{"formula": "wurtzite gallium nitride", "case": "Be–Zn defect pair (Be_Ga–Zn_Ga), spin-polarized, total moment 1 μB at charge state -1 and 0 μB at charge state -2", "xc": "DD-r²SCAN", "remark": "the pair isn't bound at some charges; such barriers missed their lab check, and real ones can be far lower", "classical barrier to electron trapping by the defect in charge state -1, from configuration-coordinate curves [eV]": 0.56, "E_b (Marcus), electron capture, q = -1 [eV]": 1.04, "nonradiative hole capture barrier in the Marcus approximation, charge state -2 before capture [eV]": 0.15}
{"formula": "substrate-free ZrO2 film with a thickness of 6 cation layers, cut parallel to the (001) plane of the polar Pca21 crystal", "case": "polar along c, 1×2 in-plane supercell, 2 ion pairs adsorbed (OH⁻ on the positive side, H⁺ on the negative side), 2 substitutional gadolinium on zirconium sites and 1 oxygen vacancy per 53 Å² supercell, dopants in the cation plane nearest the positive polar surface", "xc": "r²SCAN+rVV10", "remark": "this method missed its lab check; includes a lasting rearrangement of the host; the doped film is only metastable with the dopants in the middle; includes a rearrangement of a face with the dopants in the middle", "energy of segregation from the middle of the film (negative if exothermic) [eV per Gd]": -0.244}